DFT results

compound, space group, system, method, magnetic moment [μB/atom]
Co8N, Fm-3m, +1.5% shear strain between [001] and [110], r2SCAN, 1.51
rhombohedral RhNiF6, "R-3, #148", (0001) in-plane biaxial strain of +2.4%, LDA, 0.37